Simulation summary

| crystal | space group | system | functional | result |
|---|---|---|---|---|
| trigonal ordered In$_{0.5}$Al$_{0.5}$P | #156 | uniaxially strained by +3% along [1$\bar{1}$00], zero transverse strain | SevenNet-l3i5 (machine-learned potential) | energy difference ΔE with respect to the unstrained lattice 7.493 meV per atom; stress along the uniaxial loading direction (positive for tension) 3.417 GPa |
| orthorhombic SnTiBa$_2$O$_6$ | #25 | -1% biaxial strain parallel to (001) | CHGNet 0.3.0+D3(BJ) (machine-learned potential) | energy difference ΔE with respect to the unstrained lattice 2.392 meV per atom; ⟨σ$_∥$⟩ (tension positive) -2.868 GPa |